First-principles data

Within r2SCAN meta-GGA, AgZn2In2 [C2/c] is found to have an energy of formation of 0.04 eV/atom.
CoNbO6Ta [#102] was studied in r2SCAN+U shifted to the HSE06 gap, where its onset of direct absorption at 1 per μm equals 3.51 eV, its calculated onset above band gap equals 0.04 eV, its onset of direct absorption at 10 per μm equals 3.99 eV, its direct absorption at 589 nm equals 0.00 per μm and its efficiency of an ideal solar cell 0.5 μm thick by direct absorption equals 1.2 %.
Co2Zn [#139] was studied in r2SCAN meta-GGA, where its plasma frequency equals 6.80 eV, its rms Fermi velocity equals 6.25 ×10⁵ m/s, its resistivity times mean free path equals 7.78 ×10⁻¹⁶ Ω m², its lowest plasma frequency equals 6.24 eV, its highest plasma frequency equals 7.06 eV and its resistivity times mean free path along best axis equals 6.49 ×10⁻¹⁶ Ω m².
Within r2SCAN meta-GGA, L12 Ni3Sn is found to have an interband ε2 (3 eV) of 8.7 and an interband ε2 (5 eV) of 8.6.